Computed values

* Mg2Cd4S4TeSe (Cm): HSE06 formation energy from the elements -0.93 eV/atom
* Pd12CuSb3 (P4/mmm), neutral V_Pd (site 5 of 5), 32-atom supercell, referenced to the pure elements: r2SCAN+SOC (remark: doubtful: it includes the strain energy of another functional's geometry) defect formation enthalpy ΔHf 0.73 eV